Calculated properties

DFT-PBEsol run on La3Au3SbP2H3 [R3, No. 146] finished: theoretical lowest direct band-gap energy E_dir = 0.293 eV